{"compound": "tetragonal NpAsS", "space_group": "P4/nmm", "system": "(001) biaxial strain, ε = +0.5%", "method": "PET-OMat-S (machine-learned potential)", "strain-induced change in total energy [meV per atom]": 0.736, "average in-plane normal stress (+ tensile, − compressive) [GPa]": 1.151}
{"compound": "orthorhombic Ti5Ga", "space_group": "Cmmm", "method": "DFT (PBEsol)", "theoretical energy gap [eV]": 0.00}